4H-SiC, complex formed by a native C interstitial and P substituting for C (C_i–P_C), C(h) site, total magnetization 0 μ_B (q = +1) and 1 μ_B (q = 0) by HSE06 + one-dimensional multiphonon theory (remark: may be a broken-symmetry spin state; it has rearranged away from the named sites; the carrier moves to other atoms on the way, and a lower barrier may exist; such values missed their lab check badly, and real capture can be far faster) => direct multiphonon capture cross-section at 300 K (hole capture at charge 0) 8.9e-21 cm², direct multiphonon capture cross-section at 150 K (hole capture at charge 0) 7.7e-21 cm², direct multiphonon capture cross-section at 450 K (hole capture at charge 0) 1.5e-20 cm², direct multiphonon capture coefficient at 300 K (hole capture at charge 0) 8.1e-14 cm³/s, activation energy of the capture cross-section near 300 K (hole capture at charge 0) 0.02 eV
rutile (TiO2), Mn substituting for Ti (MnTi), spin state with total moment 4 μB for defect charge +1 and 3 μB for defect charge 0 by HISS + one-dimensional multiphonon theory with HSE06 coupling (remark: the same atoms are lower as another defect; depends on the cell's size; the host also self-traps holes; from an extrapolated curve; such values missed their lab check badly, and real capture can be far faster) => direct multiphonon capture cross-section at 300 K (hole capture at charge 0) 9.5e-15 cm²
theta-Al2O3 [C2/m], F substituting for O (FO), O site in a shell of 3 Al, mean radius 1.79 Å, charge states +1 and 0 with net moments of 0 μB and 1 μB respectively, the +1 state being metastable by r²SCAN + one-dimensional multiphonon theory with HSE06 coupling (remark: one charge is never the lowest (negative U); such values missed their lab check badly, and real capture can be far faster) => direct multiphonon capture cross-section at 300 K (hole capture at charge 0) 4.4e-22 cm²
GaN, complex formed by S substituting for N and F substituting for N (SN–FN), net magnetization 0 μB (q = +3), 1 μB (q = +2), metastable geometry for q = +3 by r²SCAN + one-dimensional multiphonon theory with HSE06 coupling (remark: one charge is never the lowest (negative U); the pair isn't bound at some charges; one vibration describes it poorly; from an extrapolated curve; near or past the s-wave limit, so it only shows fast capture; such values missed their lab check badly, and real capture can be far faster) => direct multiphonon capture cross-section at 300 K (electron capture at charge +3) 2.2e-12 cm²
monoclinic HfO2 [P21/c], complex formed by the O vacancy and W substituting for Hf (VO–WHf), O site with Hf coordination number 3 and average bond distance 2.08 Å, supercell moment 1 μB for charge +3, 2 μB for charge +2 by r²SCAN + one-dimensional multiphonon theory with HSE06 coupling (remark: the spin is unsure; the pair isn't bound at some charges; the host also self-traps holes; the repulsion is overstated; such values missed their lab check badly, and real capture can be far faster) => direct multiphonon capture cross-section at 300 K (hole capture at charge +2) 3.7e-24 cm²